- freestanding ZrO2 membrane with (111) faces and 5 cation layers, derived from the polar oIII polymorph (Pca2_1), P ∥ c, 2 × (O → 2 F) per face, 46 Å² cell: one-shot HSE06 on r2SCAN+rVV10 orbitals and geometries (remark: not checked against measurements; it may have no barrier to the lower form; only metastable; the k-mesh can miss a band edge) ionisation energy (polarization's positive face) 8.59 eV, ionisation energy (polarization's negative face) 9.90 eV, electron affinity (polarization's positive face) 3.64 eV, electron affinity (polarization's negative face) 4.94 eV, calculated band gap (counting any surface states) 4.96 eV
- freestanding HfO2 membrane with (100) faces and 6 cation layers, derived from the polar oIII polymorph (Pca2_1), top and bottom surfaces each with 3 adsorbed H2O per 25 Å² cell, polar direction c: r2SCAN+rVV10 (remark: the same calculation in HSE06 missed its lab check; some molecules are loosely bound and turn easily; sensitive to the arrangement of H; the k-mesh can miss a band edge) ionisation energy (from the bulk band edge, face with the higher vacuum level) 6.44 eV, ionisation energy (from the bulk band edge, face with the lower vacuum level) 6.40 eV
- slab model of the orthorhombic Pbcn Hf0.5Zr0.5O2 (010) surface (free-standing, 8 cation layers), Miller indices referred to a 4.9 × 5.7 × 5.2 Å cell, alternating Hf and Zr planes, clean surface: r2SCAN+rVV10 (remark: not checked against measurements; the k-mesh can miss a band edge) ionisation energy (face with the higher vacuum level) 7.25 eV, ionisation energy (face with the lower vacuum level) 6.77 eV, electron affinity (face with the higher vacuum level) 3.55 eV, electron affinity (face with the lower vacuum level) 3.07 eV, calculated band gap (counting any surface states) 3.70 eV
- freestanding (11-20)-oriented film of wurtzite AlN (P63mc, 12 cation layers thick), uncovered surfaces: one-shot HSE06 on r2SCAN+rVV10 orbitals and geometries (remark: this method missed its lab check; the k-mesh can miss a band edge) ionisation energy (from the bulk band edge, mean of both faces) 6.79 eV